Simulation summary

A complex of carbon substituting for oxygen and carbon substituting for oxygen (C_O–C_O) in baddeleyite (O₂Zr) (charge +1, spin 1/2, on the O site with 3 Zr at a mean 2.09 Å and the O site with 3 Zr at a mean 2.09 Å, about C1 symmetry, nucleus: Zr with 5 O at 2.09 to 2.20 Å and 2 C at 2.24 to 2.33 Å, 2.33 Å from the atom with the most spin) was studied in r²SCAN on HSE06 geometries (remark: hardly checked against measurements for such a metal; much of the isotropic part may be the PAW potential's error; the isotropic part is numerically unsure by about 3 MHz; the orbital term is left out, and may be large; the isotropic part lacks core polarization; in a test radical the isotropic part was over 25% off the all-electron value), where its a_iso(⁹¹Zr) equals 17.2 MHz.